Simulation summary

compound & system & functional & electron affinity χ [eV] \\
\hline
(100)-oriented γ-TaNO surface & film 18.6 angstroms in thickness & HSE06@PBE & 4.00 \\